[r²SCAN+rVV10] clean rutile TiO2(110) surface after O → 2 Br exchange at 1.7 O sites per nm², 1.15 nm^2 surface supercell (remark: a rebuilt layer, which a real surface needn't reach; from a provisional projection; sensitive to the slab's thickness): mean Br-Ti ICOHP for added Br bonded to 1 Ti = -4.52 eV, mean ICOBI per Br–Ti bond, added Br with 1 Ti neighbours = 1.11